Compound & Space group & Theory & RPA atomic volume [Å³/atom] \\
\hline
ThAgPO & P4/nmm & the RPA on the volume (on r2SCAN's orbitals) & 17.25 \\